First-principles data

PBE+D3(BJ) run on rhombohedral PtNiSe2 [R3m] finished: DOS within ~0.2 eV of EF = 0.568 states/eV per atom, average vF = 5.739 10⁵ m/s
PBEsol run on Mn2CoO3 [Immm] finished: net magnetization = 1.87 μB/atom
r2SCAN run on HgZnS2 [P63mc], +6.75% shear strain between [1-100] and [0001] finished: average nearest-neighbor distance = 2.388 angstrom, minimum first-shell distance around Hg = 2.529 angstrom, maximum first-shell Hg–neighbour separation r_max = 2.537 angstrom
MACE-MPA-0 (machine-learned potential) run on monoclinic CoPdSi2 [P2_1/m] finished: bulk modulus K = 164 GPa
PBE run on PbSi7C8 [P3m1], -3% uniaxial strain along [0001] finished: elastic strain energy = 15.43 meV/atom, σ_uniaxial (tensile > 0) = -14.59 GPa
LAK run on tetragonal PtCu3Al4 [P4/mmm], +3% biaxial strain in the (001) plane finished: DOS within ~0.2 eV of EF = 0.262 states/eV per atom
PBEsol run on orthorhombic ordered Si0.1Ge0.9 [Imm2] finished: E_f = 0.01 eV/atom
PBEsol run on NaScHf2O6 [Pmm2] finished: a-axis length = 3.979 angstrom, lattice parameter b = 8.159 angstrom, unit-cell edge length c = 4.124 angstrom, mass density = 6.461 g/cm³, average nearest-neighbor distance = 2.069 angstrom, maximum first-shell Hf–neighbour separation r_max = 2.158 angstrom
r²SCAN+D4 run on rhombohedral BiAlO3 [R3c], -2.25% biaxial strain in the (0001) plane finished: harmonic average of the effective mass of holes over crystal directions = 1.680 m₀, elastic strain energy = 16.43 meV/atom, mean in-plane stress (negative in compression) = -10.71 GPa
PET-OMat-S (machine-learned potential) run on hexagonal ordered Si0.5Ge0.5 [P-6m2], -1% biaxial strain in the (10-10) plane finished: lowest q = 0 optical phonon frequency ν_opt (minus sign if imaginary) = 72.19 cm-1
PBE+D3(BJ) run on rhombohedral LaAlO3 [R3m] finished: mass density = 5.264 g/cm³, average nearest-neighbor distance = 2.097 angstrom, a-axis length = 3.471 angstrom, unit-cell edge length c = 19.40 angstrom, average distance from the La site to its 4 nearest neighbors = 2.208 angstrom [measured: LaAlO3 (perovskite, R-3c): density = 6.532 g/cm³ (from unit-cell volume)]
PBE run on InAlN2 [P3m1], +1% uniaxial strain along [0001] finished: elastic strain energy = 1.111 meV/atom, σ_uniaxial (tensile > 0) = 2.646 GPa